With HSE, we obtain for Pt_Ag in In4AgAu (P4/mmm) (1 in every 4 substituted) a substitution energy of -1.77 eV. With SevenNet-l3i5+D3(BJ) (machine-learned potential), we obtain for Rh substituting for Ti in TiO2-II (Pbcn) (1 in 8) a substitution energy of 7.38 eV. Calculations on B_C in Hf3CSb (Cmcm) (1 in every 6 substituted) with r2SCAN+D3(BJ)-ATM yield a substitution energy of 0.71 eV. Calculations on Te_Se in Pb3Zr5Se (P6_3/mcm) (1 in every 4 substituted) with MS1 (remark: doubtful: it includes the strain energy of another functional's geometry) yield a substitution energy of 1.50 eV. With GGA-PBEsol, we obtain for B substituting for Zn in ZnO2 (Pa-3) (1 in 8) a substitution energy of 0.02 eV. With r²SCAN, we obtain for Sb_Sn in Sn3Zr5C (P6_3/mcm) (1 in every 12 substituted) a substitution energy of -0.48 eV. With HSE06+D3(BJ), we obtain for Hg_Sb (3-fold site) in stibnite Sb2S3 (1 in every 16 substituted) (remark: doubtful: it includes the strain energy of another functional's geometry) a substitution energy of 1.71 eV. Calculations on Zn_Al (site 1 of 3) in Al3AuNi4 (P4/mmm) (1 in every 12 substituted) with SG4 yield a substitution energy of 0.83 eV. Calculations on Li_Ge in thortveitite-type In2Ge2O7 (1 in every 6 substituted) with HSE yield a substitution energy of 7.06 eV. With HSE, we obtain for Fe_Mn in Mn4MoV (F-43m) (1 in every 16 substituted) (remark: doubtful: it includes the strain energy of another functional's geometry) a substitution energy of -0.12 eV. Calculations on Cu substituting for Ga in Ba5Ga2Al3Sn (P-6m2) (1 in 6) with r²SCAN yield a substitution energy of 1.06 eV. Calculations on P substituting for Ge in alpha-quartz GeO2 (P3121) (1 in 9) with N12 (remark: doubtful: it includes the strain energy of another functional's geometry) yield a substitution energy of 0.07 eV. Calculations on Ag substituting for Ni in Ir2CoNiAl4 (P4/mmm) (1 in 4) with MACE-MPA-0 (machine-learned potential) yield a substitution energy of 1.34 eV. With r2SCAN+SOC, we obtain for Ga_Zn in ZnIr4La2Ge3 (P-4m2) (1 in every 4 substituted) (remark: doubtful: it includes the strain energy of another functional's geometry) a substitution energy of -0.51 eV. Calculations on As_Sb (site 4 of 4) in Sb4Te3 (C2/m) (1 in every 24 substituted) with rVV10 yield a substitution energy of 0.36 eV. With LDA, we obtain for Bi_Ge (site 1 of 2) in GeS2 (Fdd2) (1 in every 12 substituted) (remark: doubtful: it includes the strain energy of another functional's geometry) a substitution energy of 1.44 eV. Calculations on Sn_Pb (site 4 of 4) in Pb7STe6 (C2/m) (1 in every 21 substituted) with r²SCAN yield a substitution energy of 0.51 eV. With HSE, we obtain for Pb_Sb in AgSbS2 (Pnma) (1 in every 8 substituted) (remark: doubtful: it includes the strain energy of another functional's geometry) a substitution energy of 0.50 eV. Calculations on Bi_S (site 1 of 2) in CdCu2SiS3Te (Cm) (1 in every 12 substituted) with r²SCAN yield a substitution energy of 2.69 eV. With MS-PBEl, we obtain for Pb_Cu in stannite-type SnZnCu2S4 (1 in every 10 substituted) (remark: doubtful: it includes the strain energy of another functional's geometry) a substitution energy of 1.44 eV. With GGA-PBEsol, we obtain for Ba_Nb in δ′-NbN (P6_3/mmc) (1 in every 24 substituted) a substitution energy of 5.67 eV. Calculations on Ge_Si in Rh5Sc2B2Si (P4/mbm) (1 in every 4 substituted) with vdW-DF2 (remark: doubtful: it includes the strain energy of another functional's geometry) yield a substitution energy of 0.40 eV. With r²SCAN, we obtain for P substituting for As (site 3 of 4) in In2Ga2Al3As7 (Cm) (1 in 14) a substitution energy of -0.12 eV. With GGA-PBEsol, we obtain for In substituting for Ga (4-fold site) in Y2Pt4Ga3Si (C222) (1 in 9) (remark: doubtful: it relaxed to a cell whose proportions differ from the given one's by over 8%) a substitution energy of 1.09 eV. With GGA-PBEsol, we obtain for Se_S in Pt3PdS4 (P4_2/m) (1 in every 16 substituted) a substitution energy of 0.44 eV. With GGA-PBEsol, we obtain for B_O in Ti6CO2 (P-31m) (1 in every 6 substituted) a substitution energy of 5.10 eV. With HSE, we obtain for In_Tl in TlScGeBr6 (P312) (1 in every 6 substituted) (remark: doubtful: it includes the strain energy of another functional's geometry) a substitution energy of 0.50 eV. With r2SCAN+rVV10, we obtain for Co substituting for As (site 1 of 2) in monoclinic As2Se3 (P21/c) (1 in 16) a substitution energy of 1.23 eV. Calculations on Ta_Zr in Ni2Zr2GeSb (Fdd2) (1 in every 8 substituted) with PET-MAD-S 1.6 (machine-learned potential) yield a substitution energy of 2.20 eV. With r²SCAN, we obtain for Si substituting for Ga in Nb10Ga6C (P-31m) (1 in 12) a substitution energy of -0.90 eV. With optB88-vdW, we obtain for Ga_Zn in Zn2Pt3La2 (P2_1/m) (1 in every 8 substituted) (remark: doubtful: it includes the strain energy of another functional's geometry) a substitution energy of -0.25 eV. With GGA-PBEsol, we obtain for P_N in cubic antiperovskite Sr3NBi (1 in every 7 substituted) a substitution energy of 0.25 eV.